Calculations on ErNaTe2 in R-3m, #166 with Meep, on r2SCAN+rVV10 with the gap of HSE06 yield a WGP ER (λ = 193 nm) of 26.8 dB and a wire-grid transmission for the passed polarisation at 193 nm of 29 %.
Calculations on CTeY2 in P63/mmc, #194 with Meep, on r2SCAN yield a WGP ER (λ = 193 nm) of 27.4 dB and a wire-grid transmission for the passed polarisation at 193 nm of 28 %.
Calculations on Bi2Cd2K in P4/nmm, #129 with Meep, on r2SCAN+rVV10 yield a WGP ER (λ = 193 nm) of 5.8 dB and a wire-grid transmission for the passed polarisation at 193 nm of 25 %.
Calculations on Al2Co3Mg4O16Sn3 in Cm, #8 (gap: HSE06, wavelength: 193, period: 100, width: 30, height: 150) with Meep, on r2SCAN+U with the gap of HSE06 yield a WGP ER (λ = 193 nm) of 9.7 dB and a wire-grid transmission for the passed polarisation at 193 nm of 56 %.
With Meep, on r2SCAN+rVV10 with the gap of HSE06, we obtain for perovskite F3MnRb a WGP ER (λ = 193 nm) of 0.5 dB and a wire-grid transmission for the passed polarisation at 193 nm of 93 %.
With an index that was given by hand, we obtain for CuHg3Se4 in I-42m, #121 (gap: HSE06, wavelength: 193, period: 100, width: 30, height: 150) (remark: with an index that was given by hand) a WGP ER (λ = 193 nm) of 18.9 dB, a wire-grid transmission for the passed polarisation at 193 nm of 27 %, a real part of the film's complex refractive index at 193 nm of 1.56 and a k (film, λ = 193 nm) of 1.66.
Calculations on HfF4 in C2/c with Meep, on r2SCAN with the gap of HSE06 yield a WGP ER (λ = 193 nm) of 0.1 dB and a wire-grid transmission for the passed polarisation at 193 nm of 97 %.
With Meep, on r2SCAN, we obtain for CsCl-type InPd (gap: HSE06, wavelength: 193, period: 100, width: 30, height: 150) a WGP ER (λ = 193 nm) of 21.6 dB and a wire-grid transmission for the passed polarisation at 193 nm of 30 %.
With Meep, on r2SCAN with the gap of G0W0 from r2SCAN, we obtain for Mg3O8V2 in Cmce, #64 (gap: G0W0, wavelength: 193, period: 100, width: 30, height: 150) a WGP ER (λ = 193 nm) of 29.9 dB and a wire-grid transmission for the passed polarisation at 193 nm of 19 %.
With Meep, on r2SCAN, we obtain for Ca2Cu2Ga in Immm, #71 a WGP ER (λ = 193 nm) of 7.1 dB and a wire-grid transmission for the passed polarisation at 193 nm of 20 %.
Calculations on IrLa2Mn3Si4 in P-4m2, #115 with Meep, on r2SCAN yield a WGP ER (λ = 193 nm) of 22.7 dB and a wire-grid transmission for the passed polarisation at 193 nm of 30 %.
Calculations on CHo2Pb in P63/mmc, #194 with Meep, on r2SCAN yield a WGP ER (λ = 193 nm) of 14.1 dB and a wire-grid transmission for the passed polarisation at 193 nm of 25 %.
Calculations on BeHgN4Si2 in I-4, #82 with Meep, on r2SCAN with the gap of HSE06 yield a WGP ER (λ = 193 nm) of 18.8 dB and a wire-grid transmission for the passed polarisation at 193 nm of 35 %.
With Meep, on r2SCAN, we obtain for Cu3Sc4Zn in P4/mmm, #123 a WGP ER (λ = 193 nm) of 19.9 dB and a wire-grid transmission for the passed polarisation at 193 nm of 31 %.
Calculations on In5IrNa in P4/mmm, #123 with Meep, on r2SCAN yield a WGP ER (λ = 193 nm) of 7.7 dB and a wire-grid transmission for the passed polarisation at 193 nm of 25 %.
Calculations on Bi2GeTe4 in R-3m, #166 with Meep, on r2SCAN with the gap of HSE06 yield a WGP ER (λ = 193 nm) of 8.4 dB and a wire-grid transmission for the passed polarisation at 193 nm of 21 %.
Calculations on CaCu2La2O6 in I4/mmm, #139 with Meep, on r2SCAN+U with the gap of HSE06 yield a WGP ER (λ = 193 nm) of 13.2 dB and a wire-grid transmission for the passed polarisation at 193 nm of 43 %.
With Meep, on r2SCAN with the gap of HSE06, we obtain for FLa3N4Si in Pnma, #62 a WGP ER (λ = 193 nm) of 38.3 dB and a wire-grid transmission for the passed polarisation at 193 nm of 25 %.
Calculations on GeO4Si in I-4, #82 with Meep, on r2SCAN with the gap of HSE06 yield a WGP ER (λ = 193 nm) of 0.1 dB and a wire-grid transmission for the passed polarisation at 193 nm of 97 %.
Calculations on CuLaMg4 in P-62m, #189 with Meep, on r2SCAN yield a WGP ER (λ = 193 nm) of 1.8 dB and a wire-grid transmission for the passed polarisation at 193 nm of 24 %.
With Meep, on r2SCAN with the gap of HSE06, we obtain for Zr3SnO8 in P-43m a WGP ER (λ = 193 nm) of 13.0 dB and a wire-grid transmission for the passed polarisation at 193 nm of 13 %.
Calculations on rock-salt CHf in Fm-3m, #225 with Meep, on r2SCAN yield a WGP ER (λ = 193 nm) of 28.9 dB and a wire-grid transmission for the passed polarisation at 193 nm of 27 %.
With Meep, on r2SCAN, we obtain for YMgCo2Ni2 in Imm2 a WGP ER (λ = 193 nm) of 11.2 dB and a wire-grid transmission for the passed polarisation at 193 nm of 28 %.
With Meep, on r2SCAN+rVV10, we obtain for Ca4LaTe5 in I4/m, #87 a WGP ER (λ = 193 nm) of 23.8 dB and a wire-grid transmission for the passed polarisation at 193 nm of 29 %.
With Meep, on r2SCAN with the gap of HSE06, we obtain for ScO2 in C2/m a WGP ER (λ = 193 nm) of 9.6 dB and a wire-grid transmission for the passed polarisation at 193 nm of 43 %.
With an index that was given by hand, we obtain for AlCNSi in P3m1, #156 (gap: HSE06, wavelength: 193, period: 100, width: 30, height: 150) (remark: with an index that was given by hand) a WGP ER (λ = 193 nm) of 24.7 dB, a wire-grid transmission for the passed polarisation at 193 nm of 17 %, a real part of the film's complex refractive index at 193 nm of 4.20 and a k (film, λ = 193 nm) of 0.71.
With Meep, on r2SCAN with the gap of HSE06, we obtain for CsGdS4Si in P212121, #19 a WGP ER (λ = 193 nm) of 36.8 dB and a wire-grid transmission for the passed polarisation at 193 nm of 21 %.
With Meep, on r2SCAN+rVV10, we obtain for CoPdSb2 in P-3m1, #164 a WGP ER (λ = 193 nm) of 15.0 dB and a wire-grid transmission for the passed polarisation at 193 nm of 27 %.
Calculations on B2 AlSc in Pm-3m, #221 with Meep, on r2SCAN yield a WGP ER (λ = 193 nm) of 22.2 dB and a wire-grid transmission for the passed polarisation at 193 nm of 36 %.
With an index that was given by hand, we obtain for gamma-N4Sn3 (gap: HSE06, wavelength: 193, period: 100, width: 30, height: 150) (remark: with an index that was given by hand) a WGP ER (λ = 193 nm) of 57.1 dB, a wire-grid transmission for the passed polarisation at 193 nm of 16 %, a real part of the film's complex refractive index at 193 nm of 2.88 and a k (film, λ = 193 nm) of 1.01.
With Meep, on r2SCAN+rVV10, we obtain for MgSb2Sn2 in Cmc21, #36 a WGP ER (λ = 193 nm) of 5.9 dB and a wire-grid transmission for the passed polarisation at 193 nm of 27 %.
With Meep, on r2SCAN, we obtain for B3Ti2 in Cmcm, #63 a WGP ER (λ = 193 nm) of 23.7 dB and a wire-grid transmission for the passed polarisation at 193 nm of 29 %.